Calculated properties

PET-OMat-S (machine-learned potential) predicts that rhombohedral Al4As2NP in R3m has a Voigt–Reuss–Hill shear modulus of 31.44 GPa, a Young's modulus E in the Hill approximation of 83.61 GPa, a C11 of 113.4 GPa, a C12 of 71.27 GPa, a C13 of 47.08 GPa and a C33 of 184.1 GPa.